Simulation summary

We ran PBEsol on r2SCAN geometries on amorphous Ru50Zr50 with one Ru atom replaced by Nb (mean over sites) (remark: not checked against measurements; a learned potential made the glass; sites were chosen for an easy hop of the host's atom) and found that its migration barrier into a neighboring Ru vacancy is 1.18 eV.
When amorphous Ru70Ta30 with one Ru atom replaced by Y (mean over sites) is calculated with RPBE on r2SCAN geometries (remark: not checked against measurements; a learned potential made the glass; only 1 site gave a value; sites were chosen for an easy hop of the host's atom), the migration barrier into a neighboring Ru vacancy is 0.35 eV.
When amorphous Ru80P20 with one Ru atom replaced by Mg (mean over sites) is calculated with RPBE on r2SCAN geometries (remark: not checked against measurements; a learned potential made the glass; other atoms move most in some hops; some hops end in hardly any well; only 2 sites gave a value; sites were chosen for an easy hop of the host's atom), the migration barrier into a neighboring Ru vacancy is 0.34 eV.